{"formula": "NiAl2", "sg": "Fm-3m", "xc": "EAM (force field)", "volume [Å³ per atom]": 17.0}
{"formula": "Cr2NbTaC2", "sg": "No. 156", "xc": "r2SCAN", "volume [Å³ per atom]": 11.9}